Calculated properties

ωB97M-V/SMD//B3LYP-D4 with no outer waters run on water-solvated [Hf(C6H10NO4)(OH)(H2O)2] complex, distorted capped trigonal prismatic, singlet, ligand bound by 2 alcohol O, 1 amine N and 1 carboxyl O; ligand, in any protonation state: bicinate finished: lowest Wiberg bond order from Hf to the ligand's alcohol O = 0.68, highest Wiberg bond order from Hf to the ligand's alcohol O = 0.80, Wiberg bond order from Hf to the ligand's carboxyl O = 0.49, Wiberg bond order from Hf to the ligand's amine N = 0.29, Wiberg bond order from Hf to hydroxide = 0.73, lowest Wiberg bond order from Hf to water = 0.28